When a 2D slab of rhombohedral InGaSeTe (R3m) (3 layers) is calculated with r²SCAN+D3(BJ), the cleaving energy is 0.28 J m-2.